BEEF-vdW run on InSe2 (C2/m, monoclinic) finished: volume per atom = 29.0 A^3/atom
PBEsol run on CuTa2O6 (Imm2, orthorhombic), (100)-oriented surface, 8.5 Å film finished: electron affinity = 6.50 eV
AM05 run on HfTaIr6 (Fm-3m, cubic) (remark: doubtful: it includes the strain energy of another functional's geometry) finished: mixing energy relative to TaIr3 and HfIr3 in the Pm-3m structure = -10.59 meV/atom
DD-RSH-CAM run on B-Nb2O5 (C2/c) finished: calculated largest energy gap near the Fermi level = 4.820 eV, calculated E_LUMO − E_HOMO = 4.820 eV [experiment: Nb2O5 (U3O8 type): band gap 3.3 eV]
HSE06 run on V3B2 (P4/mbm, tetragonal), Te dopant on a B site, 1 in 12 finished: density of electronic states g(E) within roughly 0.4 eV on either side of the Fermi level = 0.262 states/eV per atom
MACE-MPA-0 (machine-learned potential) run on CaFe6Ge6 (P6/mmm, hexagonal), Ru dopant on a Fe site, 1 in 18 finished: substitution energy E_sub = -0.18 eV
r2SCAN run on MoCu5 (R-3c, rhombohedral), neutral Cu vacancy (next to 9 Cu and 3 Mo), 36-atom cell, Cu-rich finished: defect formation enthalpy ΔH_f = 1.44 eV
r2SCAN+rVV10 run on MnFeCo2Ni4 (P-4m2, tetragonal), Mo dopant on a Mn site, 1 in 4 finished: substitution energy E_sub = 0.84 eV
r2SCAN run on WAg (Cmme, orthorhombic), (100)-oriented surface, 9.4 Å film finished: calculated E_gap = 0.00 eV
LDA run on RhCo4Ga5 (P4/mmm), (110) surface, 6.1 Å film (remark: doubtful) finished: spin polarisation near the Fermi level = -1.36 %
PBEsol run on Ni2AuSn4 (R-3m, rhombohedral), neutral Sn-on-Ni antisite defect, 28-atom cell, from the pure elements finished: defect formation enthalpy ΔH_f = 2.29 eV
PBEsol+DMFT run on α-GeSe (Pnma, orthorhombic), Fe dopant on a Ge site, 1 in 16 finished: highest long-lived on-site d-electron moment in the paramagnetic (PM) phase = 3.840 μ_B, largest instantaneous d-shell magnetic moment = 3.872 μ_B
PBEsol run on In2SnTe (I-42d), neutral In vacancy, 32-atom cell finished: calculated E_LUMO − E_HOMO = 0.000 eV
HSE06 run on ScInMn2O6 (R3, rhombohedral), Ga dopant on an In site, 1 in 4 (remark: doubtful) finished: calculated largest energy gap near the Fermi level = 1.019 eV
HSE06 run on Ti4CrCN4 (R-3m, rhombohedral), neutral Ti-on-Cr antisite defect, 40-atom cell finished: total magnetization of the cell = 4.354 μ_B, maximum local spin moment = 2.450 μ_B
PET-OMat-S (machine-learned potential) run on Al5P4As (Cm, monoclinic), neutral As-on-P antisite defect (site 1 of 4), 50-atom cell, from the pure elements finished: defect formation enthalpy ΔH_f = 0.33 eV
PBEsol run on MgRh2Pt (P4/mmm, tetragonal), neutral Pt vacancy, 32-atom cell finished: density of electronic states g(E) within roughly 0.4 eV on either side of the Fermi level = 0.955 states/eV per atom
r2SCAN run on Ga5PAs3Sb (Cm, monoclinic) finished: electron effective mass m* = 0.06 m₀
HSE06 run on In2Ga3Al3P8 (Pm, monoclinic), Ti dopant on an Al site (site 2 of 3), 1 in 6 finished: calculated E_LUMO − E_HOMO = 1.541 eV, total magnetization of the cell = 1 μ_B, maximum local spin moment = 0.822 μ_B
PBEsol run on MoCoNi2Si5 (I-4m2, tetragonal), Ti dopant on a Mo site, 1 in 5 finished: substitution energy E_sub = -1.74 eV
PBEsol+DMFT run on V5MnRu6 (Cmmm, orthorhombic) (remark: not the ground state) finished: highest long-lived on-site d-electron moment in the paramagnetic (PM) phase = 3.541 μ_B, largest instantaneous d-shell magnetic moment = 3.712 μ_B
PBEsol run on TiTa2Nb2 (C2/m, monoclinic) finished: volume per atom = 17.4 A^3/atom
r2SCAN run on Ta3WTi2C6 (P-1, triclinic), neutral Ta-on-Ti antisite defect, 24-atom cell finished: average outward displacement of the defect's nearest neighbors = 0.014 Å, largest displacement of a host atom = 0.119 Å
HSE06 run on CoMoP2 (P6_3/mmc, hexagonal), neutral Mo-on-P antisite defect, 32-atom cell, from the pure elements (remark: doubtful: it includes the strain energy of another functional's geometry) finished: defect formation enthalpy ΔH_f = 3.63 eV